TASK on r2SCAN+rVV10 geometries run on a shorted capacitor of wurtzite Al0.67Sc0.33N (0001) between Ti-ended TiN(111) electrodes, 8 cation planes thick, ordered alloy with zigzag chains of the rarer cation, rock-salt TiN strained to fit the film, single domain, with Mg in place of all the outermost cations at its top interface, polarized away from the top interface (remark: the same calculation in HSE06 missed its lab check; the electrode is strained by up to 5.6%) finished: electron Schottky barrier height with polarization pointing away from the interface = 2.01 eV, electron Schottky barrier height with polarization pointing toward the interface = 2.11 eV, hole Schottky barrier height with polarization pointing away from the interface = 1.96 eV, p-type Schottky barrier with polarisation pointing towards the interface = 1.86 eV
HSE06 band edges on the r2SCAN+rVV10 line-up run on short-circuited TaN(111)/Hf0.5Zr0.5O2(001)/TaN(111) capacitor with a polar Pca2_1 film and Ta-terminated electrodes, 8 cation planes thick, ordered alloy, rock-salt TaN strained to fit the film, abrupt single-domain model, polarization counted from cubic fluorite, with 1 O removed for each outermost cation at its top interface, polarized away from the top interface (remark: this method missed its lab check) finished: electron Schottky barrier height with polarization pointing away from the interface = 1.95 eV, electron Schottky barrier height with polarization pointing toward the interface = 2.27 eV, hole Schottky barrier height with polarization pointing away from the interface = 3.83 eV, p-type Schottky barrier with polarisation pointing towards the interface = 3.50 eV
LDA on r2SCAN+rVV10 geometries run on shorted capacitor of tetragonal (P42/nmc) Hf0.5Zr0.5O2 (100) between RuAl(110) electrodes, 8 cation planes thick, ordered alloy, clamped to the polar phase's lattice, pseudocubic indices, fourfold axis in the plane along the polar phase's long axis, CsCl-type RuAl strained to fit the film, abrupt single-domain model (remark: the same calculation in HSE06 missed its lab check) finished: average electron Schottky barrier of the top and bottom interfaces = 1.00 eV, p-type SBH (average of both contacts) = 3.21 eV
TASK on r2SCAN+rVV10 geometries run on ferroelectric Pca2_1 Hf0.5Zr0.5O2(001) film sandwiched between Mo(110) electrodes under short-circuit conditions, thickness 8 cation planes, ordered alloy, bcc Mo electrodes strained onto the film, abrupt single-domain, P with respect to cubic fluorite, top interface with its first electrode layer replaced by Pt, P directed away from the top (remark: the same calculation in HSE06 missed its lab check; an electrode reconstructed) finished: electron Schottky barrier height with polarization pointing away from the interface = 2.59 eV, electron Schottky barrier height with polarization pointing toward the interface = 1.80 eV, hole Schottky barrier height with polarization pointing away from the interface = 2.71 eV, p-type Schottky barrier with polarisation pointing towards the interface = 3.50 eV
TASK on r2SCAN+rVV10 geometries run on a shorted capacitor of polar (Pca21) Hf0.5Zr0.5O2 (111) between Ru(0001) electrodes, 6 cation planes thick, ordered alloy, hcp Ru strained to fit the film, abrupt single-domain model, polarization counted from cubic fluorite, with Hf in place of all the outermost cations at its top interface, polarized away from the top interface (remark: the same calculation in HSE06 missed its lab check) finished: electron Schottky barrier height with polarization pointing away from the interface = 2.11 eV, electron Schottky barrier height with polarization pointing toward the interface = 2.41 eV, hole Schottky barrier height with polarization pointing away from the interface = 3.21 eV, p-type Schottky barrier with polarisation pointing towards the interface = 2.91 eV
r2SCAN+rVV10 run on a shorted capacitor of wurtzite Al0.67Sc0.33N (0001) between W(110) electrodes, 10 cation planes thick, ordered alloy with zigzag chains of the rarer cation, bcc W strained to fit the film, abrupt single-domain model (remark: the same calculation in HSE06 missed its lab check) finished: electron Schottky barrier height with polarization pointing away from the interface = 0.97 eV, electron Schottky barrier height with polarization pointing toward the interface = 1.49 eV, hole Schottky barrier height with polarization pointing away from the interface = 2.37 eV, p-type Schottky barrier with polarisation pointing towards the interface = 1.84 eV
LDA on r2SCAN+rVV10 geometries run on short-circuited TiN(111)/Hf0.5Zr0.5O2(001)/TiN(111) capacitor with a polar Pca2_1 film and Ti-terminated electrodes, 8 cation planes thick, ordered alloy, rock-salt TiN strained to fit the film, abrupt single-domain model, polarization counted from cubic fluorite, with Sc in place of all the outermost cations and 1/2 O removed for each outermost cation at its top interface, polarized away from the top interface (remark: the same calculation in HSE06 missed its lab check; the film became distorted at an interface) finished: electron Schottky barrier height with polarization pointing away from the interface = 1.72 eV, electron Schottky barrier height with polarization pointing toward the interface = 0.26 eV, hole Schottky barrier height with polarization pointing away from the interface = 2.25 eV, p-type Schottky barrier with polarisation pointing towards the interface = 3.71 eV
RPBE on r2SCAN+rVV10 geometries run on ferroelectric Pca2_1 ZrO2(111) film sandwiched between Ru(0001) electrodes under short-circuit conditions, 6 cation planes thick, hcp Ru strained to fit the film, abrupt single-domain model, polarization counted from cubic fluorite, with 1/2 O removed for each outermost cation at its top interface, polarized toward the top interface (remark: the same calculation in HSE06 missed its lab check) finished: electron Schottky barrier height with polarization pointing away from the interface = 1.37 eV, electron Schottky barrier height with polarization pointing toward the interface = 1.26 eV, hole Schottky barrier height with polarization pointing away from the interface = 2.55 eV, p-type Schottky barrier with polarisation pointing towards the interface = 2.66 eV
TASK on r2SCAN+rVV10 geometries run on TiN(111)/t-ZrO2(100)/TiN(111) capacitor (P42/nmc film, N-terminated electrodes) under short-circuit boundary conditions, d = 8 cation planes, strain-clamped to the polar phase, pseudocubic (pc) setting, in-plane 4-fold axis along the polar phase's long axis, rock-salt TiN coherently strained to it, sharp single-domain model (remark: the same calculation in HSE06 missed its lab check; an electrode reconstructed) finished: average electron Schottky barrier of the top and bottom interfaces = 2.06 eV, p-type SBH (average of both contacts) = 3.26 eV
PBEsol with a finer k-mesh on r2SCAN+rVV10 geometries run on a shorted capacitor of wurtzite Al0.67Sc0.33N (0001) between Pt(111) electrodes, 8 cation planes thick, ordered alloy with zigzag chains of the rarer cation, fcc Pt strained to fit the film, single domain, with In in place of all the outermost cations at its top interface, polarized away from the top interface (remark: the same calculation in HSE06 missed its lab check; an interface reacted) finished: electron Schottky barrier height with polarization pointing away from the interface = 2.10 eV, electron Schottky barrier height with polarization pointing toward the interface = 1.71 eV, hole Schottky barrier height with polarization pointing away from the interface = 0.58 eV, p-type Schottky barrier with polarisation pointing towards the interface = 0.97 eV
HSE06 band edges on the r2SCAN+rVV10 line-up run on wurtzite Al0.67Sc0.33N(0001) capacitor with short-circuited Mo(110) electrodes, 8 cation planes thick, ordered alloy with zigzag chains of the rarer cation, bcc Mo strained to fit the film, abrupt single-domain model, with Ta in place of the metal of the electrode's first plane at its top interface, polarized toward the top interface (remark: this method missed its lab check) finished: electron Schottky barrier height with polarization pointing away from the interface = 1.40 eV, electron Schottky barrier height with polarization pointing toward the interface = 1.81 eV, hole Schottky barrier height with polarization pointing away from the interface = 2.86 eV, p-type Schottky barrier with polarisation pointing towards the interface = 2.45 eV
PBEsol on r2SCAN+rVV10 geometries run on ferroelectric Pca2_1 ZrO2(001) film sandwiched between W(110) electrodes under short-circuit conditions, 8 cation monolayers, bcc W strained onto the film, atomically abrupt single-domain film, P referred to the centrosymmetric cubic fluorite structure, at the upper interface 1/2 O removed and 1/2 F added per outermost cation, P pointing to the upper interface (remark: the same calculation in HSE06 missed its lab check) finished: electron Schottky barrier height with polarization pointing away from the interface = 1.31 eV, electron Schottky barrier height with polarization pointing toward the interface = 1.27 eV, hole Schottky barrier height with polarization pointing away from the interface = 2.53 eV, p-type Schottky barrier with polarisation pointing towards the interface = 2.57 eV
r2SCAN+rVV10 run on shorted TiN/KNbO3/TiN ferroelectric capacitor (tetragonal P4mm film, all layers (001)-oriented), 17 cation planes thick, ending in KO, rock-salt TiN strained to fit the film, started as one domain, polarity named as it started (remark: the same calculation in HSE06 missed its lab check; the electrode is strained by up to 6.0%; the film split into two opposed domains, so its polarization and field are only means; carriers spilled into the film in r2SCAN+rVV10, so barriers and fields reflect a pinned band edge, not the interface; rough, as the potential in the film isn't linear) finished: electron Schottky barrier height with polarization pointing away from the interface = -0.49 eV, electron Schottky barrier height with polarization pointing toward the interface = -0.47 eV, hole Schottky barrier height with polarization pointing away from the interface = 2.43 eV, p-type Schottky barrier with polarisation pointing towards the interface = 2.41 eV
r2SCAN+rVV10 run on a shorted capacitor of polar (Pca21) Hf0.5Zr0.5O2 (111) between Rh(111) electrodes, 6 cation planes thick, ordered alloy, fcc Rh strained to fit the film, abrupt single-domain model, polarization counted from cubic fluorite, with 1/2 O added and 1/2 H added for each outermost cation at its top interface, polarized toward the top interface (remark: the same calculation in HSE06 missed its lab check) finished: electron Schottky barrier height with polarization pointing away from the interface = 2.15 eV, electron Schottky barrier height with polarization pointing toward the interface = 2.55 eV, hole Schottky barrier height with polarization pointing away from the interface = 2.44 eV, p-type Schottky barrier with polarisation pointing towards the interface = 2.04 eV
RPBE on r2SCAN+rVV10 geometries run on a shorted capacitor of polar (Pca21) Hf0.5Zr0.5O2 (111) between Pt(111) electrodes, 6 cation planes thick, ordered alloy, fcc Pt strained to fit the film, abrupt single-domain model, polarization counted from cubic fluorite, with 1 O removed for each outermost cation at its top interface, polarized away from the top interface (remark: the same calculation in HSE06 missed its lab check) finished: electron Schottky barrier height with polarization pointing away from the interface = 1.46 eV, electron Schottky barrier height with polarization pointing toward the interface = 2.14 eV, hole Schottky barrier height with polarization pointing away from the interface = 2.70 eV, p-type Schottky barrier with polarisation pointing towards the interface = 2.03 eV
HSE06 band edges on the r2SCAN+rVV10 line-up run on short-circuited LaNiO3(001)/wurtzite GaN(0001)/LaNiO3(001) capacitor with LaO-terminated electrodes, 8 cation planes, cubic perovskite LaNiO3 electrodes strained to the film, single domain (remark: this method missed its lab check; an electrode reconstructed; an interface reacted; in GaN, electron barriers came out too high and hole barriers too low) finished: electron Schottky barrier height with polarization pointing away from the interface = 1.89 eV, electron Schottky barrier height with polarization pointing toward the interface = 0.97 eV, hole Schottky barrier height with polarization pointing away from the interface = 1.38 eV, p-type Schottky barrier with polarisation pointing towards the interface = 2.30 eV
PBEsol with a finer k-mesh on r2SCAN+rVV10 geometries run on TiN(111)/t-HfO2(100)/TiN(111) capacitor (P42/nmc film, N-terminated electrodes) under short-circuit boundary conditions, d = 8 cation planes, strain-clamped to the polar phase, pseudocubic (pc) setting, in-plane 4-fold axis along the polar phase's long axis, rock-salt TiN coherently strained to it, sharp single-domain model (remark: the same calculation in HSE06 missed its lab check; an electrode reconstructed) finished: average electron Schottky barrier of the top and bottom interfaces = 1.67 eV, p-type SBH (average of both contacts) = 2.80 eV
PBEsol with a finer k-mesh on r2SCAN+rVV10 geometries run on a shorted capacitor of tetragonal (P42/nmc) ZrO2 (100) between O-ended RuO2(100) electrodes, 8 cation planes thick, clamped to the polar phase's lattice, pseudocubic indices, fourfold axis in the plane along the polar phase's long axis, rutile RuO2 strained to fit the film, single domain (remark: the same calculation in HSE06 missed its lab check; an electrode reconstructed; an interface reacted; sensitive to spin) finished: average electron Schottky barrier of the top and bottom interfaces = 2.26 eV, p-type SBH (average of both contacts) = 1.75 eV
r2SCAN+rVV10 run on short-circuited VN(111)/Al0.86Sc0.14N(0001)/VN(111) capacitor with a wurtzite film and V-terminated electrodes, 8-cation-plane alloy slab with ordered zigzag chains of the minor cation, VN in the NaCl structure epitaxially strained to the slab, atomically abrupt contacts, no domain walls (remark: the same calculation in HSE06 missed its lab check) finished: electron Schottky barrier height with polarization pointing away from the interface = 1.13 eV, electron Schottky barrier height with polarization pointing toward the interface = 2.10 eV, hole Schottky barrier height with polarization pointing away from the interface = 2.80 eV, p-type Schottky barrier with polarisation pointing towards the interface = 1.83 eV
LDA on r2SCAN+rVV10 geometries run on wurtzite AlN(0001) capacitor with short-circuited Pt(111) electrodes, 8 cation planes thick, fcc Pt strained to fit the film, abrupt single-domain model, with 1/3 N removed for each outermost cation at its top interface, polarized away from the top interface (remark: the same calculation in HSE06 missed its lab check; an electrode reconstructed) finished: electron Schottky barrier height with polarization pointing away from the interface = 2.52 eV, electron Schottky barrier height with polarization pointing toward the interface = 2.99 eV, hole Schottky barrier height with polarization pointing away from the interface = 1.81 eV, p-type Schottky barrier with polarisation pointing towards the interface = 1.34 eV
LDA on r2SCAN+rVV10 geometries run on wurtzite Ga0.67Sc0.33N(0001) capacitor with short-circuited Pd(111) electrodes, MFM stack with abrupt interfaces, single-domain FE of 8 cation layers, lower-fraction cation in ordered zigzag chains, FCC palladium strained to the FE lattice (remark: the same calculation in HSE06 missed its lab check) finished: electron Schottky barrier height with polarization pointing away from the interface = 2.02 eV, electron Schottky barrier height with polarization pointing toward the interface = 1.86 eV, hole Schottky barrier height with polarization pointing away from the interface = 1.07 eV, p-type Schottky barrier with polarisation pointing towards the interface = 1.22 eV
PBEsol with a finer k-mesh on r2SCAN+rVV10 geometries run on tetragonal P4mm KNbO3(001) ferroelectric capacitor with V(001) electrodes under short-circuit boundary conditions, 17 cation planes thick, ending in KO, bcc V strained to fit the film, started as one domain, polarity named as it started (remark: the same calculation in HSE06 missed its lab check; the electrode is strained by up to 5.8%; the film split into two opposed domains, so its polarization and field are only means; sensitive to the k-mesh; carriers spilled into the film in r2SCAN+rVV10, so barriers and fields reflect a pinned band edge, not the interface; rough, as the potential in the film isn't linear) finished: electron Schottky barrier height with polarization pointing away from the interface = -0.39 eV, electron Schottky barrier height with polarization pointing toward the interface = -0.46 eV, hole Schottky barrier height with polarization pointing away from the interface = 1.91 eV, p-type Schottky barrier with polarisation pointing towards the interface = 1.97 eV
RPBE on r2SCAN+rVV10 geometries run on shorted metal/Zn0.67Mg0.33O/metal structure ((0001)-oriented wurtzite film, Ru(0001) electrodes), thickness: 8 cation planes, alloy ordering: zigzag chains of the minority cation, electrodes: hcp Ru strained to the film, model: abrupt, single-domain (remark: the same calculation in HSE06 missed its lab check; a band edge is near the Fermi level in r2SCAN+rVV10, so carriers may spill into the film) finished: electron Schottky barrier height with polarization pointing away from the interface = -0.36 eV, electron Schottky barrier height with polarization pointing toward the interface = 0.64 eV, hole Schottky barrier height with polarization pointing away from the interface = 2.17 eV, p-type Schottky barrier with polarisation pointing towards the interface = 1.18 eV
PBEsol with a finer k-mesh on r2SCAN+rVV10 geometries run on shorted metal/AlN/metal structure ((0001)-oriented wurtzite film, Ru(0001) electrodes), 8 cation planes thick, hcp Ru strained to fit the film, abrupt single-domain model, with 1/3 N removed for each outermost cation at its top interface, polarized away from the top interface (remark: the same calculation in HSE06 missed its lab check) finished: electron Schottky barrier height with polarization pointing away from the interface = 1.90 eV, electron Schottky barrier height with polarization pointing toward the interface = 2.66 eV, hole Schottky barrier height with polarization pointing away from the interface = 2.34 eV, p-type Schottky barrier with polarisation pointing towards the interface = 1.57 eV